| formula | case | method | remark | result |
|---|---|---|---|---|
| Ga-Zn-O in the amorphous phase (Ga:Zn at. ratio 2:1) | O atom (neighbours Ga at 1.82 Å (which has 4 O), Zn at 1.87 Å (4 O), Zn at 1.93 Å (4 O)), undefected host, quenched structure no. 7, broadening width 1 eV, energies corrected to reproduce the experimental peak in ZnO | r2SCAN with half a core hole | such values missed their lab check; a learned potential made the glass | onset energy of the oxygen K-edge NEXAFS spectrum at the 0.25 Mb level 532.32 eV; spectral centroid Ec of the oxygen K-edge absorption in the range 528 to 548 eV 539.21 eV; oxygen K-edge absorption peak energy (1st of 3 peaks) 535.1 eV; E_peak (O K-edge XAS, 2nd of 3 peaks) 538.6 eV; photon energy at the 3rd of 3 O K-edge absorption maxima 547.4 eV |
| a-InGaZnO₄ obtained at a quenching rate of 270 K ps⁻¹ | O atom (neighbours Ga at 1.87 Å (which has 4 O), Zn at 1.95 Å (4 O), Zn at 2.01 Å (5 O), Zn at 2.43 Å (5 O)), undefected host, quenched structure no. 6, broadening width 1 eV, energies corrected to reproduce the experimental peak in ZnO | r2SCAN with a full core hole | such values missed their lab check; a learned potential made the glass | onset energy of the oxygen K-edge NEXAFS spectrum at the 0.25 Mb level 532.24 eV; spectral centroid Ec of the oxygen K-edge absorption in the range 528 to 548 eV 538.40 eV; E_peak of the O K-edge absorption (single peak) 534.9 eV |
| amorphous In-Ga-Zn oxide (In:Ga:Zn = 2:3:1) | O atom (neighbours Ga at 1.91 Å (which has 5 O), Ga at 1.92 Å (6 O), Ga at 1.96 Å (6 O)), defect-free, quenched sample 4, 1 eV broadening, energy scale calibrated to ZnO's measured peak | r2SCAN with a full core hole | such values missed their lab check; a learned potential made the glass | onset energy of the oxygen K-edge NEXAFS spectrum at the 0.25 Mb level 532.88 eV; spectral centroid Ec of the oxygen K-edge absorption in the range 528 to 548 eV 538.99 eV; oxygen K-edge absorption peak energy (1st of 3 peaks) 534.5 eV; E_peak (O K-edge XAS, 2nd of 3 peaks) 538.9 eV; photon energy at the 3rd of 3 O K-edge absorption maxima 541.7 eV |